DFT results

YScInN<sub>3</sub> (space group P3m1)
functional: LAK
heat of formation: -1.29 eV atom⁻¹